rev-vdW-DF2 run on reaction PhEt* + O* → cyclo[C(CH2CH2)CHCHCHCHCH]* + OH* on Ru(10-15), PhEt: ethylbenzene (remark: this method missed its lab check) finished: activation barrier from the separately adsorbed reactants = 1.52 eV
r2SCAN-D4//ωB97X-D3(BJ) run on gas-phase dissociation SnH2(OMe) → SnH(OMe) + H (remark: not checked against measurements) finished: bond dissociation energy at 0 K = 1.59 eV
ωB97M-V/SMD//B3LYP-D4 with no outer waters run on aqueous equilibrium [Cu(NH3)2]⁺ + NH3 ⇌ [Cu(NH3)3]⁺ (remark: this method missed its lab check; the method's mean absolute error on like measurements is 8.1 log units) finished: log10 of the binding constant at 25 °C = 0.0, standard Gibbs energy of reaction at 25 °C = -0.3 kJ/mol
r2SCAN+SOC + Boltzmann transport with a constant mean free path run on Cu₄Lu₃Si₄ in Immm, No. 71, structure optimized with r2SCAN, axes chosen so that c > b > a (remark: the same calculation in r2SCAN missed its lab check; a component's sign depends on the scattering that is assumed; so anisotropic that a polycrystal's value can lie far from the mean) finished: ordinary weak-field Hall coefficient at 295 K (negative if electron-like) (field along a) = 6.60 ×10⁻¹⁰ m³/C, ordinary weak-field Hall coefficient at 295 K (negative if electron-like) (field along b) = 3.35 ×10⁻¹⁰ m³/C, ordinary weak-field Hall coefficient at 295 K (negative if electron-like) (field along c) = 11.9 ×10⁻¹⁰ m³/C, ordinary weak-field Hall coefficient at 295 K (negative if electron-like) (averaged over directions) = 7.30 ×10⁻¹⁰ m³/C